Simulation summary

formula  symmetry  system  functional  V/N [A^3/atom]
InAgF2Cl2  P4mm  at 3 GPa  PBE+D3(BJ)  16.6